Calculated properties

the Al-Ga compound AlGa in #38 ((3+3) SL) was studied in PET-MAD-S 1.6 (machine-learned potential) (remark: doubtful: it relaxed to a cell whose proportions differ from the given one's by over 8%), where its cell volume per atom equals 17.5 A^3/atom.